First-principles data

## Ga2AlN3 (space group P-4m2), neutral N vacancy (site 2 of 3), 48-atom cell
DFT (r2SCAN) results
remark: doubtful: the moment doesn't fit the electron count, so bands are partly filled on this k-mesh
net spin magnetisation per cell: 0.555 μB
largest on-site spin moment: 0.050 μB

## ZnRhSr, slab cut parallel to the (100) plane, about 9 Å thick (on the ordered crystal's own axes), with Co for the outermost Rh
hybrid DFT (HSE06) results
E_vac − E_F: 2.94 eV

## AlNi12As3 (space group P4/mmm)
DFT (PBEsol) results
C33: 296.5 GPa
C44: 100.0 GPa
polycrystalline Poisson's ratio ν (Hill average): 0.321

## Sn2AuPdLa (space group P4/nmm), neutral Sn-on-Pd antisite, 30-atom cell, from the pure elements
r2SCAN+SOC results
remark: doubtful: it includes the strain energy of another functional's geometry
ΔE_f: 1.81 eV